DFT results

Task: estimate the r2SCAN result for the (151) surface plane of MnNi2Pt3 (space group Cmmm, no. 65).
Answer: WF 4.8 eV

Q: What does r2SCAN give for the (010) surface plane of ErNi2B2 (space group C2/c, no. 15) (nonmagnetic calculation)?
A: The WF is 3.9 eV.

Q: What does PBEsol give for the (0001) surface plane of Ta2WS6 (space group P6_3/mcm, no. 193)?
A: The WF is 6.0 eV.

Q: What does PBEsol give for the (170) surface plane of VCoB3 (space group Cmcm, no. 63) (nonmagnetic calculation)?
A: The WF is 5.0 eV.

Q: What does r2SCAN give for the (110) surface plane of PtIn (space group C2/m, no. 12)?
A: The WF is 4.3 eV.

Q: What does r²SCAN+rVV10 give for the (331) surface plane of Ru2TaIn (space group Fm-3m, no. 225)?
A: The WF is 4.4 eV.

Q: What does r2SCAN give for the (0001) surface plane of AgGaAl2C (space group R-3m, no. 166)?
A: The WF is 3.7 eV.

Q: What does r2SCAN give for the (01-11) surface plane of LaAl2Ge2 (space group P-3m1, no. 164)?
A: The WF is 3.3 eV.

Q: What does r2SCAN give for the (103) surface plane of VCu (space group P4/nmm, no. 129)?
A: The WF is 4.2 eV.

Task: estimate the r2SCAN result for the (0001) surface plane of ScW2N4 (space group P-3m1, no. 164).
Answer: WF 7.2 eV

Task: estimate the r2SCAN result for the (131) surface of TaGaSi (space group Cmcm).
Answer: WF 4.5 eV

Q: What does r2SCAN give for the (331) surface plane of ScHfOs2 (space group Fm-3m, no. 225)?
A: The WF is 4.0 eV.